With PBEsol ΔSCF on r2SCAN+rVV10 geometries, we obtain for a surface Hf atom (bonded to 6 O, and to O of the adsorbate; 1.9 Å below the adsorbate-free surface's top heavy atom) beside reacted SOCl2 (split into ClOS (on Hf and O) and Cl (on Hf)) on hydroxylated monoclinic HfO2(-111), with 2.3 terminal OH and 2.3 bridging OH per nm² (coverage 0.76 per nm²) (remark: its lab check passed, but had no case like this; other products may be lower; less sure for a transition metal in a compound) a core-level Hf 4f7/2 binding-energy shift (relative to the substrate's own line) of 0.15 eV.
With PBEsol ΔSCF on r2SCAN+rVV10 geometries, we obtain for a Hf atom (in Cl2Hf; bonded to 2 Cl, and to 2 O of the surface) of the adsorbed product of the step O-H* + O-HfCl3* → (O)2HfCl2* + HCl (earlier: HfCl4 binds at O-H and loses Cl as HCl) on OH-terminated amorphous SiO2 (4.1 OH nm⁻²) (coverage 0.69 × 10¹⁴ cm⁻²) (remark: not checked against measurements; one small patch, and a learned potential made the glass; the surface is metastable, as it has a lower form; the product may have lower forms; less sure for a transition metal in a compound) a core-level Hf 4f7/2 binding-energy shift (relative to Hf bonded to 4 Cl in gaseous HfCl4) of -0.96 eV.